Computed values

| Crystal | Case | Method | Remark | Result |
|---|---|---|---|---|
| clean rhodium (111) surface | ordered monolayer of the phosphonic acid C8H19O3P (R-PO(OH)2 → RPO3H* + ½ H2, R = octyl) | rev-vdW-DF2 | not checked against measurements; a small difference, which magnifies errors | reaction energy per added molecule (on going from 3.22 to 4.02 per nm², negative if favourable) -2.2 eV; reaction energy per added molecule (on going from 4.02 to 4.60 per nm², negative if favourable) -1.9 eV |
| BeO (wurtzite), Zn content 4.17% of cation sites | fully relaxed, one Be46Zn2O48 SQS, lowest unconstrained polarization switching pathway found for 48 f.u. | r2SCAN meta-GGA | not checked against measurements | switching barrier 53.8 meV per formula unit |